Calculated properties

PtFe, (110) film, about 8 Å thick, with Co for the outermost Fe by WC => work function 4.90 eV
FePtNi (space group Imm2) by GGA-PBE => volume 13.0 Å³ per atom
Hf2Ti3C5 (space group R-3m) by DFT-LDA => density of states within about 0.4 eV of the Fermi level 0.171 states/eV per atom
LiZnPS4 (space group I-4), silicon substituting for phosphorus (SiP), 1 in 5 by MACE-MPA-0+D3(BJ) (machine-learned potential) => substitution energy -0.80 eV
TiMoW2Fe8 (space group P3m1) by PET-OMat-S (machine-learned potential) => formation energy -0.08 eV per atom
(1 0 0)-oriented TiSi surface (space group Cmmm), 5.4 Å film by GGA-PBE => density of states within about 0.2 eV of the Fermi level 0.875 states/eV per atom
(0 1 0)-oriented InGa2PSb2 surface (space group Imm2), 8.6 Å film by WC (remark: doubtful: it includes the strain energy of another functional's geometry) => surface energy 0.58 J/m²
(0 1 0)-oriented YCoC2 surface (space group Amm2), 11.3 Å film by revPBE (remark: doubtful: it includes the strain energy of another functional's geometry) => surface energy 2.15 J/m²
NbMoS4 (space group P-3m1) by optB88-vdW (remark: doubtful) => density of states within about 0.4 eV of the Fermi level 0.356 states/eV per atom
GdCuAs2 (space group P4/nmm) by MACE-MPA-0 (machine-learned potential) => volume 19.4 Å³ per atom
PbCdSe2 (space group P4/mmm) by GGA-PBE => density of states within about 0.4 eV of the Fermi level 0.158 states/eV per atom
NaAlSi, (100) film, about 8 Å thick, with Mg for the outermost Al by r²SCAN => density of states within about 0.2 eV of the Fermi level 0.501 states/eV per atom